Calculated properties

HSE06 run on OsRuFe2P8 in #12, +2% strain applied along the [001] axis (remark: without LO-TO splitting) finished: highest phonon wavenumber at q = 0 (without LO–TO splitting) = 511 cm-1
SevenNet-0 (machine-learned potential) run on SrMgAu2Si2 in #164 finished: frequency of the lowest Γ-point optical mode (negative values denote imaginary frequencies) = 34.05 cm-1